MnRhCoAl in P-43m | HSE06 | total magnetic moment per atom 1.29 μB per atom